First-principles data

When Ti3O5 (C2/m) is measured, the formation enthalpy is -3.1862 eV/atom (298 K). At the GGA-PBE level, pseudobrookite-type Ti₃O₅ (remark: doubtful: it includes the strain energy of another functional's geometry) shows a formation energy per atom of -2.97 eV per atom. According to GGA-PBEsol, HfNb2CN2 (Immm) has an electronic DOS in a window of about ±0.2 eV centered on the Fermi energy of 0.407 states/eV per atom. At the PET-OMAD-S (machine-learned potential) level, InAl₂N₃ (Cm) shows a volume per atom of 12.0 A^3/atom. At the GGA-PBE level, TiIrO₄ (Cmmm) shows a volume per atom of 10.9 A^3/atom. According to PET-OMat-S+D3(BJ) (machine-learned potential), YScN₂ (P4/mmm) has a bulk modulus of 175 GPa. At the MS2 level, neutral Be on the Au site (Be_Au) in AuBeSb (Cmc2₁) (24 atoms/cell) shows an electronic DOS in a window of about ±0.4 eV centered on the Fermi energy of 0.206 states/eV per atom. According to r²SCAN, a neutral W monovacancy (V_W) (site 1 of 2) in WMoTe₄ (Pm) (24 atoms/cell) has an electronic DOS in a window of about ±0.4 eV centered on the Fermi energy of 0.442 states/eV per atom. According to GGA-PBEsol, the (101̄0) surface of CsC₈ (P6/mmm) (8.6 Å slab) has a surface energy γ of 2.70 J/m2. At the rev-vdW-DF2 level, a nanosheet of Fe₂SSe (P4mm) (3 layers thick) (remark: doubtful) shows an electron work function of 4.57 eV. According to RPBE+D3, a nanosheet of BiSbSeTe₂ (R3m) (1 monolayer) has a reciprocal of the direction-averaged inverse hole effective mass of 0.537 m_e. At the MACE-MPA-0 (machine-learned potential) level, a neutral O monovacancy (V_O) (site 5 of 6) in Hf₂ZrNbO₈ (Amm2) (24-atom supercell, referenced to the pure elements) shows an energy of formation of 6.01 eV. Experiment gives bulk GeO2 (hexagonal, quartz type, P3121) a band gap of 6.6 eV. According to HSE06@PBE, the (0001) surface of hexagonal GeO₂ (7.6 Å slab) has a computed direct gap E_g,dir of 4.595 eV.